Calculated properties

acetylacetone (enol) adsorbed on Ge(111), with one Cl on each top Ge atom, coverage 0.80 per nm², intact / r2SCAN+rVV10 / shortest nonbonded distance from adsorbate O to surface Cl 3.11 Å